DFT results

r2SCAN+rVV10 gives Pca2₁ Hf0.5Zr0.5O2 ((101) film, +3% biaxial strain, Hf16Zr16O64 SQS cell, homogeneous polarization switching with polar and spacer layers interchanged) an average displacement of the anions with respect to the cations of 0.489 Å and an effective anion charge averaged over the switching path of -1.91 e.
r2SCAN+rVV10//rev-vdW-DF2 predicts that SiF4 adsorbed on Si/Ti-terminated C54-TiSi2(131) (axes a < b < c) (remark: the same calculation in rev-vdW-DF2 missed its lab check) has an adsorption energy E_ads (negative = bound) of -0.64 eV and a formation energy (gas-phase references: HF, SiH4, H2) of -6.18 eV.
RPBE on r2SCAN+rVV10 geometries predicts that a shorted FeCAP made of (001)-oriented Pca21 Hf0.5Zr0.5O2 and Ni(111) electrodes (8 cation planes in the ordered alloy film, lattice mismatch taken up by straining the fcc nickel, sharp-interface monodomain model, polarization relative to the cubic fluorite parent) (remark: the same calculation in HSE06 missed its lab check) has a Φn (P pointing away from the interface) of 1.64 eV, an electron Schottky barrier height with polarization pointing toward the interface of 2.32 eV, a Schottky barrier for holes ΦBp (P away from the contact) of 2.53 eV and a hole barrier Φh at the interface with positive bound polarization charge of 1.84 eV.
LAK on r2SCAN geometries predicts that InGaZnO4 (space group R3m) doped with 1.4×10²¹ cm⁻³ La on 11.1% of the Zn sites (Ga and Zn ordered into separate layers, periodic impurities in the neutral charge state, lattice vectors from r2SCAN before doping, SOC off) (remark: the same calculation in HSE06 missed its lab check) has a rigid-band blue shift of the absorption edge of the undoped host at the same electron density of 1.323 eV, a rigid-band conductivity effective mass of the pure host at the same free-electron density of 0.466 m_e and an unscreened plasmon energy of the undoped host at matched electron density in the rigid-band approximation (RBA) of 2.01 eV.